{"compound": "bare Mo(110)", "system": "surface Mo atom (bonded to 10 Mo, and to O of the adsorbate; level with the adsorbate-free surface's top heavy atom; one of 3 alike) beside intact adsorbed CF3COOH, coverage 0.89 per nm²", "method": "r2SCAN+rVV10", "shortest bond length Mo-Mo [Å]": 2.67, "longest bond length Mo-Mo [Å]": 3.28, "bond length Mo-O (to the adsorbate) [Å]": 2.15}